Computed values

| Crystal | Space group | Functional | Result |
|---|---|---|---|
| Cl6 Na1 Pu1 | P-31m, no. 162 | r2SCAN+rVV10 | energy separation to the next valence band of the same spin 0.00 eV |
| Cl5 Fr2 Ni1 | P4/mmm, no. 123 | r2SCAN+U+rVV10 | magnetization M 0.00 μB per atom |
| Ga4 La1 Pt6 | P-6m2, no. 187 | DFT (r2SCAN) | bulk modulus B_0 175 GPa |
| Cu2 Pd3 Ti2 | C2/m, no. 12 | DFT (r2SCAN) | elastic tensor component C44 103 GPa; elastic tensor component C55 69.0 GPa; elastic tensor component C66 89.0 GPa; elastic tensor component C15 -14.7 GPa; elastic tensor component C25 2.2 GPa; elastic tensor component C35 14.7 GPa |
| O18 Th1 U8 | P-1, no. 2 | r2SCAN+U | magnetization M 0.00 μB per atom |
| Fe3 Nb2 Ni1 | P63/mmc, no. 194 | DFT (r2SCAN) | imaginary part of the interband dielectric function at 3 eV 17; imaginary part of the interband dielectric function at 5 eV 10 |
| Al1 Au1 Hf1 | F-43m, no. 216 | DFT (r2SCAN) | formation energy from the elements -0.60 eV atom⁻¹ |
| Ge1 Ir1 Rh1 Ti1 | I-4m2, no. 119 | DFT (r2SCAN) | average interband contribution to Im(ε) in the 800–2500 nm range 27 |
| Cd1 K2 O12 Pu3 | P-1, no. 2 | r2SCAN+U | magnetization M 0.11 μB per atom |
| C6H2Cl3I | P21/c, no. 14 | r2SCAN+rVV10 | centroid of the occupied Cl 3p PDOS (E_VBM = 0) -3.32 eV |
| Ca1 Ge1 N2 | Pna21, no. 33 | DFT (r2SCAN) | bulk modulus B_0 107 GPa |
| Au1 S3 Se2 Y6 | C2/m, no. 12 | DFT (r2SCAN) | imaginary part of the interband dielectric function at 0.5 eV 37; imaginary part of the interband dielectric function at 0.75 eV 36; imaginary part of the interband dielectric function at 1 eV 34; imaginary part of the interband dielectric function at 1.25 eV 28; imaginary part of the interband dielectric function at 1.5 eV 19; imaginary part of the interband dielectric function at 2 eV 10 |
| Ba2 Cu1 F14 Ti2 | C2/c, no. 15 | r2SCAN+U | mean atoms-in-molecules (AIM) basin volume for Ba 23.8 Å³; mean atoms-in-molecules (AIM) basin volume for Cu 9.3 Å³; mean atoms-in-molecules (AIM) basin volume for Ti 6.5 Å³; mean atoms-in-molecules (AIM) basin volume for F 14.4 Å³ |
| Be17 Nb2 | R-3m, no. 166 | DFT (r2SCAN) | Nb 4d PDOS at E_F (states/eV/Nb atom) 0.99 |
| Ti5 Zn3 | P4/mmm, no. 123 | DFT (r2SCAN) | bare Drude plasma energy 3.34 eV; lowest of the three principal unscreened plasma energies 2.25 eV; lowest plasmon frequency 15.45 eV; LSPR quality factor −ε′/ε″ (λ = 633 nm) 0.05; solar absorptance α_s (opaque) 43 %; light transmittance τ_v of a 10 nm layer 21 % |
| Fe2 Ga1 | P63/mmc, no. 194 | DFT (r2SCAN) | Re ε_r at 633 nm wavelength -1.3; imaginary part of the dielectric constant at a wavelength of 633 nm 16 |
| C2H5N3O4S2 | P212121, no. 19 | r2SCAN+rVV10 | m_e*[010] 3.2 m₀; electron effective mass along the a axis 24 m₀; m_e*[001] 31 m₀ |
| TaNbMn4 | P-3m1 | DFT (r2SCAN) | DOS(E_F) 0.75 per eV per atom |
| Na4Nd3TmS8 | R-3m | DFT (r2SCAN) | ab-plane effective electron mass 0.55 m₀; m_e*[001] 0.90 m₀ |
| Ca2 Mg3 Sr2 | Cmmm, no. 65 | DFT (r2SCAN) | ω_p 4.25 eV; rms band velocity at the Fermi level 5.65 ×10⁵ m/s; product of resistivity and mean free path 16.9 ×10⁻¹⁶ Ω m²; min. plasma freq. 4.17 eV; ħω_p (max) 4.31 eV; resistivity scaling figure of merit ρλ for the best axis 16.6 ×10⁻¹⁶ Ω m² |
| Np1 Se3 | P21/m, no. 11 | r2SCAN+rVV10 | bulk modulus B_0 32 GPa |
| Na2Cd3Cl8 | C2/m | r2SCAN+SOC | VB spin splitting 0.00 meV; valence-band spin-splitting strength α_v 0.00 eV Å; spin-splitting energy ΔE (CB) 0.00 meV; spin-splitting strength α in the conduction band 0.00 eV Å |
| Li4 Nb1 Ni1 O6 | C2, no. 5 | r2SCAN+U shifted to the HSE06 gap | calculated E_onset − E_g 0.24 eV; E_onset (direct absorption, α = 10/μm) 3.25 eV; absorption coefficient at 589 nm from direct transitions 0.00 per μm; limiting efficiency of a 0.5-micrometre-thick solar cell based on the direct absorption spectrum 6.4 % |
| As1 Pd2 Te1 | P21/c, no. 14 | DFT (r2SCAN) | number of 4d electrons per palladium atom in filled states 9.2; occupied Pd 4d band centre relative to E_F -3.49 eV; number of 4s electrons per arsenic atom in filled states 1.7; occupied As 4s band centre relative to E_F -11.38 eV; number of 4p electrons per arsenic atom in filled states 3.4; occupied As 4p band centre relative to E_F -4.16 eV |